According to DFT (r2SCAN), the ruthenium interstitial in YAl₃N₄ (space group No. 8) (ordered alloy) (remark: the guest may have taken a host atom's site; this charge state isn't settled) has a Bader charge of the Ru atom in charge state +2 of 0.68 e. At the r2SCAN+rVV10 level, a ruthenium substitutional on arsenic in arsenic triselenide (space group No. 12) (Wyckoff position 4i, 6-fold coordinated by Se, average bond length 2.68 Å) shows a Bader charge of the Ru atom in charge state +1 of 0.61 e, a Bader charge of the Ru atom in charge state 0 of 0.55 e, a Bader charge of the Ru atom in charge state -1 of 0.44 e and a Bader charge of the Ru atom in charge state -3 of 0.42 e. According to DFT (r2SCAN), a ruthenium substitutional on yttrium in YAG (YAG) (remark: this charge state isn't settled) has a Bader charge of the Ru atom in charge state +3 of 2.13 e, a Bader charge of the Ru atom in charge state +1 of 1.74 e and a Bader charge of the Ru atom in charge state 0 of 1.50 e.